Calculated properties

Crystal, Symmetry, Case, Theory, Remark, Result
hexagonal YGdTe2, "P-6m2, No. 187", +2.4% biaxial strain in the (11-20) plane, DFT-PBEsol, doubtful, density of states within about 0.2 eV of the Fermi level 1.168 states/eV per atom; spin polarisation near the Fermi level -42.09 %
Hf2TiNbN4, Cmmm, +1% biaxial strain in the (001) plane, revTPSS, -, density of states within about 0.2 eV of the Fermi level 0.399 states/eV per atom